{"compound": "Hf2Ir2CoNiAlGa", "space_group": "I212121", "method": "r²SCAN", "remark": "doubtful: it includes the strain energy of another functional's geometry", "mixing enthalpy with respect to P-4m2 Hf₂Ir₂CoNiAl₂ and P-4m2 Hf₂Ir₂CoNiGa₂ [meV atom⁻¹]": -2.593}